We ran WC on the (100) surface of C54 TiGe2 [Fddd] (3.8 Å film) and found that its electronic density of states near the Fermi level (within about 0.2 eV) is 0.700 states/eV per atom.
We ran MACE-MPA-0+D3(BJ) (machine-learned potential) on La4Sc3InO12 [P-1] and found that its bulk modulus is 159 GPa.
We ran DFT-LDA on orthorhombic CaGe(001) [Cmcm] (film thickness 11.8 Å) and found that its mean NN distance is 2.778 Å, its film thickness (nucleus to nucleus) is 10.23 Å and its minimum interatomic distance is 2.481 Å.
When wulfenite (PbMoO4) [I41/a] is calculated with DFT-LDA (remark: doubtful: it includes the strain energy of another functional's geometry), the heat of formation is -2.11 eV/atom. As measured, PbMoO4 (I41/a) has a formation enthalpy of -1051.9 kJ/mol (wulfenite, 298.15 K).
When neutral Vac_Pt (next to 6 Te) in trigonal Pt4SSe4Te3 [P3m1] (calculated in a cell of 36 atoms) is calculated with DFT-LDA, the electronic density of states near the Fermi level (within about 0.4 eV) is 0.367 states/eV per atom.
We ran DFT (PBEsol) on neutral Vac_H in trigonal Ca2NH [P-3m1] (36-atom supercell, referenced to the pure elements) and found that its formation enthalpy is 1.06 eV.
When orthorhombic Cd2ZnSeTe2(010) [Imm2] (film thickness 10.9 Å) is calculated with DFT (PBEsol), the calculated minimum direct band gap is 1.116 eV.
When CsKPt4Se6 [R3m] is calculated with DFT (PBEsol), the average volume per atom is 26.7 Å³/atom.